DFT results

Task: estimate the r²SCAN+rVV10 result for Pm-3m RuAl(100) on R-3m LaCuO2(01-12) (remark: this method failed a lab check: work of separation).
Answer: separation work 2.09 J m-2